Simulation summary

1. single adsorbed Ru atom on Ru(0001) surface-alloyed with Cu to 25% of the top layer: r²SCAN+rVV10 (remark: the slab's magnetism may be an artefact; the added element's arrangement is assumed) shortest adatom–Ru bond length at the saddle point of the hop with the lowest activation energy 2.31 Å, adatom z coordinate at the saddle point of the easiest hop, with the clean surface's topmost atom at z = 0 1.70 Å, Bader partial charge at the lowest-barrier hop's transition state 0.03 e, absolute Hirshfeld spin moment of the adatom at the saddle point of the easiest hop 2.17 μ_B